Calculated properties

F on O's site next to a vacancy of Zr in monoclinic ZrO2 (space group P21/c) (charge -3, on the O site with 3 Zr at 2.05 to 2.16 Å, atom: Zr with 6 O at 2.06 to 2.25 Å and 1 F at 2.18 Å, 2.2 Å from the defect) was studied in DFT-r2SCAN, where its net Bader charge on Zr in the ground state equals 2.66 e and its change in Zr Bader charge relative to the perfect crystal equals 0.00 e.